- barium thioaluminate (#66), at 600 K: r2SCAN+rVV10 median mean free path Λ of thermal energy carriers 8.2 nm, median group velocity of heat-carrying phonons 2.6 km s⁻¹, median τph (heat carriers) 2.9 ps
- ZnCu2GeTeS3 (#8), at 300 K: r²SCAN median mean free path Λ of thermal energy carriers 130 nm, median group velocity of heat-carrying phonons 2.5 km s⁻¹, median τph (heat carriers) 48 ps
- InYS3 (#11), at 300 K: r2SCAN+rVV10 median mean free path Λ of thermal energy carriers 48 nm, median group velocity of heat-carrying phonons 2.1 km s⁻¹, median τph (heat carriers) 19 ps
- YInB2O6 (#148), at 600 K: r²SCAN median mean free path Λ of thermal energy carriers 19 nm, median group velocity of heat-carrying phonons 3.4 km s⁻¹, median τph (heat carriers) 4.4 ps
- cotunnite-type thorium disulfide, at 300 K: r²SCAN median mean free path Λ of thermal energy carriers 22 nm, median group velocity of heat-carrying phonons 2.0 km s⁻¹, median τph (heat carriers) 10 ps
- LuV2O6 (P-1), at 300 K: r2SCAN+U median mean free path Λ of thermal energy carriers 41 nm, median group velocity of heat-carrying phonons 2.8 km s⁻¹, median τph (heat carriers) 13 ps
- ZnCaBaAs2 (#36), at 300 K: r2SCAN+rVV10 median mean free path Λ of thermal energy carriers 28 nm, median group velocity of heat-carrying phonons 2.1 km s⁻¹, median τph (heat carriers) 11 ps
- SmBS3 (#33), at 600 K: r²SCAN median mean free path Λ of thermal energy carriers 16 nm, median group velocity of heat-carrying phonons 2.5 km s⁻¹, median τph (heat carriers) 4.7 ps
- BiMnO5P (#2), at 600 K: r2SCAN+U median mean free path Λ of thermal energy carriers 15 nm, median group velocity of heat-carrying phonons 2.3 km s⁻¹, median τph (heat carriers) 5.8 ps
- half-Heusler SnCoV, at 300 K: r²SCAN median mean free path Λ of thermal energy carriers 47 nm, median group velocity of heat-carrying phonons 2.8 km s⁻¹, median τph (heat carriers) 16 ps
- HZO (#65), at 300 K: r²SCAN median mean free path Λ of thermal energy carriers 36 nm, median group velocity of heat-carrying phonons 3.5 km s⁻¹, median τph (heat carriers) 9.6 ps
- copper molybdate-III (#2), at 600 K: r²SCAN median mean free path Λ of thermal energy carriers 9.0 nm, median group velocity of heat-carrying phonons 3.0 km s⁻¹, median τph (heat carriers) 2.8 ps
- AlSr3P3 (#62), at 300 K: r2SCAN+rVV10 median mean free path Λ of thermal energy carriers 27 nm, median group velocity of heat-carrying phonons 2.3 km s⁻¹, median τph (heat carriers) 12 ps
- TiGd2O5 (#62), at 600 K: r²SCAN median mean free path Λ of thermal energy carriers 33 nm, median group velocity of heat-carrying phonons 2.9 km s⁻¹, median τph (heat carriers) 9.9 ps
- Ru2Ge3 (Pbcn), at 300 K: r²SCAN median mean free path Λ of thermal energy carriers 32 nm, median group velocity of heat-carrying phonons 2.9 km s⁻¹, median τph (heat carriers) 11 ps
- LaTiAsO2 (Cmcm), at 300 K: r²SCAN median mean free path Λ of thermal energy carriers 25 nm, median group velocity of heat-carrying phonons 3.0 km s⁻¹, median τph (heat carriers) 8.7 ps
- CuF3 (P6322), at 300 K: r²SCAN median mean free path Λ of thermal energy carriers 41 nm, median group velocity of heat-carrying phonons 3.0 km s⁻¹, median τph (heat carriers) 12 ps
- TiMg3BaN4 (#8), at 300 K: r²SCAN median mean free path Λ of thermal energy carriers 28 nm, median group velocity of heat-carrying phonons 3.1 km s⁻¹, median τph (heat carriers) 11 ps
- Ca2Nb2O7 (P-1), at 300 K: r²SCAN median mean free path Λ of thermal energy carriers 17 nm, median group velocity of heat-carrying phonons 2.7 km s⁻¹, median τph (heat carriers) 5.3 ps
- Al2BeS4 (#121), at 600 K: r²SCAN median mean free path Λ of thermal energy carriers 54 nm, median group velocity of heat-carrying phonons 3.8 km s⁻¹, median τph (heat carriers) 13 ps
- Ca2Mn3O8 (C2/m), at 300 K: r2SCAN+U median mean free path Λ of thermal energy carriers 65 nm, median group velocity of heat-carrying phonons 4.0 km s⁻¹, median τph (heat carriers) 14 ps
- Sr4BiSbO (I4mm), at 300 K: r2SCAN+rVV10 median mean free path Λ of thermal energy carriers 25 nm, median group velocity of heat-carrying phonons 2.0 km s⁻¹, median τph (heat carriers) 13 ps
- Sc2YN3 (#71), at 600 K: r²SCAN median mean free path Λ of thermal energy carriers 12 nm, median group velocity of heat-carrying phonons 4.5 km s⁻¹, median τph (heat carriers) 2.1 ps
- Nb2SrO4 (#57), at 300 K: r²SCAN median mean free path Λ of thermal energy carriers 35 nm, median group velocity of heat-carrying phonons 3.6 km s⁻¹, median τph (heat carriers) 11 ps